{"formula": "ordered Al0.5In1.5O3", "sg": "R3", "case": "neutral vacant Al site (Va(Al)), supercell of 40 atoms", "xc": "DFT (PBE)", "net spin magnetic moment per cell [μ_B]": 3, "highest spin magnetic moment among all atomic sites [μ_B]": 0.314}
{"formula": "rutile NiF2", "sg": "P42/mnm", "case": "neutral F interstitial, 24-atom cell", "xc": "DFT (r2SCAN)", "remark": "doubtful", "net spin magnetic moment per cell [μ_B]": 0.092, "highest spin magnetic moment among all atomic sites [μ_B]": 1.884}